Calculated properties

An O atom (neighbours Ga at 1.89 Å (which has 4 O), Zn at 1.93 Å (3 O), In at 2.24 Å (5 O), In at 2.32 Å (5 O); 3.08 Å from the defect) at an O vacancy with one H 6.0 Å away (charge -1; as H on metal; the missing O was bonded to 1 In and 2 Ga; the metals nearest to the vacant site are In at 2.0 Å, Zn at 2.3 Å, Ga at 2.5 Å, Ga at 3.0 Å and In at 3.1 Å) in In-Ga-Zn oxide (amorphous, 2:3:1 metal atomic ratio) was studied in r²SCAN ΔSCF (remark: not checked against measurements; a learned potential made the glass; it may ionize in a larger cell; metals trap two of the electrons, and in HSE06 such forms are almost never as stable as charge +1; without the cell's charged background, about 0.2 eV higher per unit of positive charge), where its core-level O 1s binding-energy shift (relative to its element's mean in the defect-free film) equals 0.83 eV.

Within HSE06 ΔSCF, an O atom (bonded to 2 Al at 1.83 to 1.85 Å and 1 Ga at 2.02 Å; 4.4 Å from the defect's centre; 1.0 Å into the amorphous Al2O3 from the interface) at an O vacancy (charge +2; 0.8 Å into the β-Ga2O3 from the interface) in a stack of amorphous Al2O3 on the (-201) surface of β-Ga2O3 (remark: atoms' shifts narrowly missed their lab check; one small model of the interface; the glass has partly ordered; includes a wider rearrangement of the stack; includes this model's interface dipole) is found to have a core-level O 1s binding-energy shift (relative to the mean line inside the β-Ga2O3 without the defect) of 0.95 eV.

Within PBEsol ΔSCF on HSE06 geometries, an O atom (bonded to 1 Si at 1.63 Å and 2 Al at 1.84 to 2.15 Å; 2.7 Å from the defect's centre; 0.3 Å into the amorphous SiO2 from the interface) at an O vacancy with added 2 H (charge 0; 1.3 Å into the amorphous Al2O3 from the interface) in a stack of amorphous Al2O3 film on amorphous SiO2 (remark: atoms' shifts narrowly missed their lab check; one small model of the interface) is found to have a core-level O 1s binding-energy shift (relative to the same atom without the defect) of -0.29 eV, an initial-state part of the O 1s shift (relative to the same atom without the defect) of -0.17 eV and a final-state (screening) part of the O 1s shift (relative to the same atom without the defect) of -0.12 eV.

An O atom (of a hydroxyl; neighbours Ga at 1.88 Å (which has 5 O), Zn at 2.10 Å (5 O); H at 0.971 Å; 0.97 Å from the defect) at an O vacancy holding two H (charge +2; as one H on metal and a hydroxyl; the missing O was bonded to 1 Ga and 3 Zn; nearest metals Zn at 1.8 Å, Zn at 1.9 Å, Ga at 2.2 Å, Zn at 2.9 Å and Ga at 3.3 Å) in amorphous In-Ga-Zn oxide (In:Ga:Zn = 1:3:2) was studied in HSE06 ΔSCF on r²SCAN geometries (remark: a learned potential made the glass; without the cell's charged background, about 0.2 eV higher per unit of positive charge), where its core-level O 1s binding-energy shift (relative to its element's mean in the defect-free film) equals 0.76 eV.

Within r²SCAN ΔSCF, an O atom (of a hydroxyl; neighbours Ga at 1.88 Å (which has 4 O), Ga at 1.94 Å (5 O); H at 0.976 Å; 0.98 Å from the defect) at interstitial H (charge +1; as a hydroxyl; nearest metals Ga at 2.4 Å, Ga at 2.5 Å, Ga at 3.0 Å, Ga at 3.1 Å and Ga at 3.2 Å) in amorphous Ga2O3 (remark: a learned potential made the glass; without the cell's charged background, about 0.2 eV higher per unit of positive charge) is found to have a core-level O 1s binding-energy shift (relative to its element's mean in the defect-free film) of 1.97 eV.

Within r²SCAN ΔSCF, an O atom (neighbours In at 2.10 Å (which has 5 O), In at 2.11 Å (5 O), In at 2.14 Å (5 O); 1.68 Å from the defect) at an O vacancy (charge +2; the missing O was bonded to 3 In and 1 Zn; nearest metals In at 2.2 Å, In at 2.3 Å, Zn at 2.7 Å, In at 2.7 Å and In at 3.4 Å) in amorphous ternary oxide containing indium and zinc in a mole ratio of 5 to 1 (remark: not checked against measurements; a learned potential made the glass; without the cell's charged background, about 0.2 eV higher per unit of positive charge) is found to have a core-level O 1s binding-energy shift (relative to its element's mean in the defect-free film) of 0.20 eV.

An O atom (bonded to 2 Ge at 1.74 to 1.77 Å with an angle of 129°; 4.2 Å from the defect's centre; at the interface) at a Ge dangling bond (backed by three Ge) (charge -1; 1.1 Å into the Ge from the interface) in a stack of GeO2 film on the Ge(001) substrate was studied in PBEsol ΔSCF on HSE06 geometries (remark: atoms' shifts narrowly missed their lab check; one small model of the interface), where its core-level O 1s binding-energy shift (relative to the same atom without the defect) equals -0.20 eV, its initial-state part of the O 1s shift (relative to the same atom without the defect) equals -0.18 eV and its final-state (screening) part of the O 1s shift (relative to the same atom without the defect) equals -0.02 eV.

The S_O–In_Hf complex in monoclinic hafnium oxide in P21/c (charge +1, on the O site with 3 Hf at 2.04 to 2.14 Å, atom: O with 1 S at 1.71 Å, 2 Hf at 2.13 to 2.19 Å and 1 In at 2.47 Å, 1.7 Å from the defect) was studied in PBEsol ΔSCF on r²SCAN geometries (remark: such values missed their lab check), where its core-level O 1s binding-energy shift (relative to the same site in the perfect crystal) equals 1.89 eV and its core-level O 1s binding-energy shift (relative to the mean over O's sites in the perfect crystal) equals 1.65 eV.